DFT results

According to DFT-r2SCAN, SrPdAs2O6 in R3m has a polycrystalline shear wave velocity of 2.357 km/s and a Debye temperature (elastic) of 307.6 K.

At the MACE-MPA-0 (machine-learned potential) level, Na3Ag3Bi2 in R-3m shows a frequency of the lowest Γ-point optical mode (negative values denote imaginary frequencies) of 39.30 1/cm.

According to GAM, GaSc3N4 in Imm2 has a calculated band gap of 1.26 eV.

At the PET-OMAD-S (machine-learned potential) level, Ca3Al2In4 in C2/m shows a frequency of the lowest Γ-point optical mode (negative values denote imaginary frequencies) of 45.35 1/cm.

At the DFT-r2SCAN level, Cr4IrRhSi2 in P-4m2 (remark: doubtful) shows an electronic DOS in a window of about ±0.2 eV centered on the Fermi energy of 0.657 states/eV per atom, a spin polarisation in the vicinity of the Fermi level of 97.28 % and a largest on-site spin moment of 2.973 μ_B.

At the DFT-PBEsol level, Ga3AlNP3 in R3m shows an E_form of -0.31 eV per atom.

According to SevenNet-0+D3(BJ) (machine-learned potential), C2Br3N in Cmc21 (external pressure of 3 GPa) has an atomic volume of 18.9 Å³ per atom.

According to r2SCAN+D4, CsAuZnSe2 in Cmme has an E_form of -0.87 eV per atom.